Within PET-MAD-S 1.6 (machine-learned potential), ScZr2Al (I4/mmm) is found to have an elastic constant C44 of 48.03 GPa, a Poisson's ratio (Hill average) of 0.334, a longitudinal speed of sound in a polycrystal of 4.760 km/s, a transverse speed of sound in a polycrystal of 2.376 km/s and an elastic Debye temperature of 286.2 K.

Within MACE-MPA-0 (machine-learned potential), Na2LiPO4 (I-42m, #121) is found to have an elastic constant C44 of 26.03 GPa, a Poisson's ratio (Hill average) of 0.318, a longitudinal speed of sound in a polycrystal of 6.157 km/s, a transverse speed of sound in a polycrystal of 3.180 km/s and an elastic Debye temperature of 453.2 K.

Within PET-OMat-S (machine-learned potential), Sr2AuN (R-3m) is found to have an elastic constant C44 of 23.76 GPa, a Poisson's ratio (Hill average) of 0.280, a longitudinal speed of sound in a polycrystal of 3.283 km/s, a transverse speed of sound in a polycrystal of 1.815 km/s and an elastic Debye temperature of 206.3 K.

Ga7AlAs7Bi (R3m, #160) was studied in PET-MAD-S 1.6+D3(BJ) (machine-learned potential), where its elastic constant C44 equals 34.55 GPa, its Poisson's ratio (Hill average) equals 0.249, its longitudinal speed of sound in a polycrystal equals 4.514 km/s, its transverse speed of sound in a polycrystal equals 2.611 km/s and its elastic Debye temperature equals 301.3 K.

Ti3Co4Zn (R-3m, #166) was studied in MACE-MPA-0 (machine-learned potential), where its elastic constant C44 equals 54.78 GPa, its Poisson's ratio (Hill average) equals 0.338, its longitudinal speed of sound in a polycrystal equals 5.993 km/s, its transverse speed of sound in a polycrystal equals 2.965 km/s and its elastic Debye temperature equals 424.0 K.

Within MACE-MPA-0 (machine-learned potential), SrAg2Zn (R-3m, #166) is found to have an elastic constant C44 of 15.16 GPa, a Poisson's ratio (Hill average) of 0.283, a longitudinal speed of sound in a polycrystal of 3.122 km/s, a transverse speed of sound in a polycrystal of 1.718 km/s and an elastic Debye temperature of 195.2 K.

Within PET-OMAD-S (machine-learned potential), Zr2Ru (I4/mmm, #139) is found to have an elastic constant C44 of 59.22 GPa, a Poisson's ratio (Hill average) of 0.295, a longitudinal speed of sound in a polycrystal of 5.014 km/s, a transverse speed of sound in a polycrystal of 2.704 km/s and an elastic Debye temperature of 340.2 K.

Within PBEsol, SnZnS2 (P-3m1, #164) is found to have an elastic constant C44 of 30.76 GPa, a Poisson's ratio (Hill average) of 0.322, a longitudinal speed of sound in a polycrystal of 4.617 km/s, a transverse speed of sound in a polycrystal of 2.365 km/s and an elastic Debye temperature of 292.0 K.

Within PET-OMat-S (machine-learned potential), WRu5Al4 (P4/mmm, #123) is found to have an elastic constant C44 of 120.0 GPa, a Poisson's ratio (Hill average) of 0.302, a longitudinal speed of sound in a polycrystal of 5.907 km/s, a transverse speed of sound in a polycrystal of 3.144 km/s and an elastic Debye temperature of 435.1 K.

Bi2O2Te (I4/mmm, #139) was studied in PET-OMAD-S (machine-learned potential), where its elastic constant C44 equals 27.22 GPa, its Poisson's ratio (Hill average) equals 0.302, its longitudinal speed of sound in a polycrystal equals 3.610 km/s, its transverse speed of sound in a polycrystal equals 1.924 km/s and its elastic Debye temperature equals 236.4 K.

Within MACE-MPA-0 (machine-learned potential), In2GaN2As (P3m1, #156) is found to have an elastic constant C44 of 28.76 GPa, a Poisson's ratio (Hill average) of 0.329, a Vickers hardness (empirical estimate) of 5.097 GPa, a longitudinal speed of sound in a polycrystal of 4.661 km/s, a transverse speed of sound in a polycrystal of 2.356 km/s and an elastic Debye temperature of 298.4 K.

Ca2AuP (Fm-3m, #225) was studied in SOGGA11, where its elastic constant C44 equals 21.16 GPa, its Poisson's ratio (Hill average) equals 0.241, its longitudinal speed of sound in a polycrystal equals 4.026 km/s, its transverse speed of sound in a polycrystal equals 2.350 km/s and its elastic Debye temperature equals 269.5 K.